Simulation summary

crystal, space group, system, theory, remark, work function [eV]
(110) Rh₄Mo surface, I4/m, 4.3 Å thick film, hybrid DFT (HSE06), -, 4.18
(100) RuMg₃ surface, I4/mmm, 10.2 Å thick film, r2SCAN+SOC, doubtful: the cell's symmetry or starting geometry may have kept it from a lower structure, 3.77
Nb2IrPdSi2, Pmc21, "(010) surface, 7.3 Å film", hybrid DFT (HSE06), -, 4.56
In2MnZr2S6, C2/m, "(010) surface, 16.3 Å film", DFT (PBEsol), not the ground state; doubtful, 4.76
(100) WNbTaSi₆ surface, Fmm2, 6.9 Å thick film, DFT (PBEsol), -, 4.17
HfAgZn, -, "(10-10) film, about 13 Å thick (on the ordered crystal's own axes), with Au for the outermost Ag", BEEF-vdW, -, 4.36
TaCo, Cmcm, "(010) surface, 4.1 Å film", DFT (PBEsol), -, 3.90
(100) Ni₃Co₄ surface, Immm, 6.1 Å thick film, r2SCAN+rVV10, -, 4.49
(100) GaZn₃Pt₄ surface, I4/mmm, 8.0 Å thick film, DFT (r2SCAN), -, 4.75
Sc3AgIn2, P-3m1, "(10-10) surface, 8.5 Å film", BEEF-vdW, -, 3.81
Cu₂AuPd₂, -, "(001)-oriented slab, ~9 Å thick ({110} of the parent tetragonal lattice), outermost Pd replaced by Ni", hybrid DFT (HSE06), doubtful, 4.30
(101̄0) Al₃Ru₆NbTi₂ surface, P3̄m1, 11.1 Å thick film, hybrid DFT (HSE06), -, 4.16
Ag₈Au₃, -, "(100)-oriented slab, slab thickness ca. 9 Å, Miller indices {510} in the underlying cubic lattice, Zn substitution at the outermost Ag positions", DFT (PBEsol), -, 4.37
(100) Zn₃Ca₂ surface, Immm, 8.8 Å thick film, DFT (r2SCAN), -, 3.10
(101) U₂SbN₂ surface, I4/mmm, 10.9 Å thick film, DFT (PBEsol), -, 2.38
RhCoZnSn, F-43m, "(110) surface, 8.6 Å film", DFT (r2SCAN), doubtful, 4.55
(110) ordered LaP₀.₂Sb₀.₈ surface, I4/mmm, 12.7 Å thick film, DFT (r2SCAN), -, 3.87
WMoTe4, Pmn21, "sheet, 1 layer", optB88-vdW, -, 4.64
(100) In₅Ge surface, Cmmm, 10.6 Å thick film, HSE03, -, 3.85
(112̄0) ZnPtSr surface, P6₃/mmc, 8.7 Å thick film, hybrid DFT (HSE06), doubtful, 3.13
La3NiSn, P63/mmc, "(10-10) surface, 19.2 Å film", hybrid DFT (HSE06), -, 2.97
Rh₂YB₂C, -, "(100)-oriented slab, ~8 Å thick", DFT (r2SCAN), -, 4.36
(010) Al₅Ru₆Ti surface, Cmmm, 19.0 Å thick film, DFT (PBEsol), -, 4.76
Ti2BN, Cmcm, "(100) surface, 4.7 Å film", DFT (r2SCAN), -, 3.71
(101̄1) Pd₂PtGe₄ surface, R3̄m, 13.5 Å thick film, DFT (PBEsol), -, 4.66
(100) Mo₆TaTi₂ surface, C2/m, 7.7 Å thick film, DFT (r2SCAN), -, 3.83
InZnSr₄, -, "(110)-oriented slab, around 8 angstroms thick, outermost indium swapped out for aluminum", hybrid DFT (HSE06), -, 2.82
(112̄0) copper chromium disulfide surface, R3m, 5.2 Å thick film, DFT (PBEsol), -, 4.99
MnAsS4, C2/m, "sheet, 1 layer", HSEsol, -, 5.73
(001) AgCaSr surface, C2/m, 21.7 Å thick film, DFT (r2SCAN), -, 2.75
Pt4In, I4/m, "(100) surface, 9.4 Å film", r2SCAN+SOC, -, 5.02
IrPt2Sn4, R-3m, "(11-20) surface, 10.6 Å film", DFT (PBEsol), -, 4.66